Crystal; Symmetry; Case; Theory; Remark; Result
V3BO6; Pnma, no. 62; -; r²SCAN; -; volume 9.5 Å³ per atom
K3In4Bi4; Immm, no. 71; -; r2SCAN+rVV10; -; energy of formation -0.31 eV per atom
indium monophosphide; -; -; full matrix elements in PBEsol, on HSE06's bands; -; hole mobility from full matrix elements 220 cm²/(V s)
Sc2Zn; Pnma; -; r²SCAN; -; "shear modulus 44 GPa; Young's modulus 110 GPa"
Mg2HgS3; Cmc21, no. 36; temperature: 300; r2SCAN+rVV10; -; "lattice thermal conductivity in its best direction at 300 K by the Boltzmann equation in r2SCAN 2.88 W/(m K); mean lattice thermal conductivity with one isotope of each element at 300 K by the Boltzmann equation in r2SCAN 2.29 W/(m K); share of the heat-carrying phonons' scattering that is by four-phonon collisions at 300 K by the Boltzmann equation in r2SCAN 24.4 %; free path beyond which half of the heat is carried at 300 K by the Boltzmann equation in r2SCAN 11.8 nm; lattice thermal conductivity along a at 300 K by the Boltzmann equation in r2SCAN 2.00 W/(m K); lattice thermal conductivity along b at 300 K by the Boltzmann equation in r2SCAN 1.88 W/(m K)"
Na3HgF7; Cm; -; r²SCAN; -; energy of formation -2.08 eV per atom
fresnoite-type K2V3O8; -; (001) face; r²SCAN; may be polar; surface energy 0.41 J/m²
Ca2FeTaO6; P21/m; -; r²SCAN; -; "density 5.85 g/cm³; energy above competing phases 13 meV/atom; cohesive energy 6.31 eV/atom"
CsPN2; Cmce, no. 64; -; HSE; -; theoretical least direct gap 4.30 eV
Zr3NbC4; Pm-3m; -; r²SCAN; -; "density 6.85 g/cm³; energy above competing phases 17 meV/atom; cohesive energy 7.66 eV/atom; states at Fermi level 0.22 per eV per atom"
Mg2Ga2Te2Se3; P-3m1; carriers: holes; a thermal average over PBEsol's bands (fitted to HSE06's, with spin-orbit coupling); -; holes' conductivity mass on HSE06's bands 0.612 mₑ
In2TeSe; R3m; -; r2SCAN+rVV10; -; "density 5.56 g/cm³; energy above competing phases 19 meV/atom; cohesive energy 3.15 eV/atom"
Cu5Ge; R32, no. 155; -; r²SCAN; -; bulk modulus 151 GPa
scandium digermanide; Cmcm, no. 63; -; the RPA on the rivals' mixture (on r2SCAN's orbitals); -; energy above the rivals' mixture by the RPA 26 meV per atom
Hf2Zr2N3; C2/m; -; anisotropic Eliashberg theory in r2SCAN; -; superconducting temperature by anisotropic Eliashberg theory in r2SCAN 2.1 K
Bi6SnO12; R-3; -; r²SCAN; -; "density 9.06 g/cm³; energy above competing phases 96 meV/atom; cohesive energy 3.93 eV/atom; states at Fermi level 0.44 per eV per atom"